Simulation summary

At the CHGNet 0.3.0 (machine-learned potential) level, ZrTaNbN3 (C2/c) (+1% uniaxial strain along [001]) shows an energy relative to the unstrained cell of 0.254 meV/atom and a uniaxial stress, positive in tension of 0.694 GPa.

At the PBE level, LaAlTa₂O₈ (C2) (-1% (100) biaxial strain) shows an energy relative to the unstrained cell of 2.057 meV/atom and a mean in-plane stress, positive in tension of -2.167 GPa.

At the PBE level, CoNi₃Si₈ (Pm3̄m) (under biaxial strain of -1.5% in the (111) plane, other dimensions fixed) shows an energy relative to the unstrained cell of 7.462 meV/atom and a mean in-plane stress, positive in tension of -6.083 GPa.

According to PBEsol, Ga₃AsP₂O₁₂ (C2) (-0.8% (001) biaxial strain) has an energy relative to the unstrained cell of 0.604 meV/atom and a mean in-plane stress, positive in tension of -0.532 GPa.